First-principles data

GGA-PBEsol predicts that a single Ru adatom on Cu(111) with W in a quarter of its top layer (remark: the adatom is metastable, as it's lower once it enters or rearranges the surface; the added element's arrangement is assumed) has an energy change on exchange with a surface atom of -1.327 eV. r²SCAN+rVV10 predicts that a single Ru adatom on two layers of pseudomorphic Ag on Ru(0001) (remark: the adatom is metastable, as it's lower once it enters or rearranges the surface; the added element's arrangement is assumed) has an energy change on exchange with a surface atom of -1.219 eV.